First-principles data

LiIrTe2 (P-3m1), +6.75% shear strain between [11-20] and [1-100] / BLYP / strain energy 14.74 meV atom⁻¹ / shear stress 2.913 GPa
Mg2CdZnSeS3 (No. 8) / vdW-DF-C09 / electron effective mass 0.18 m_0
KCs4CuO2Se (No. 123) / MACE-MPA-0 (machine-learned potential) / C44 5.60 GPa / ν (Hill average) 0.322 / polycrystalline P-wave velocity 2.897 km s⁻¹ / S-wave velocity of the polycrystalline material 1.485 km s⁻¹ / Debye temperature from elastic constants 151.1 K
Nb2Ni4Al3Ge3 (I4/mmm), at 20 GPa / r2SCAN+rVV10 / computed E_gap 0.00 eV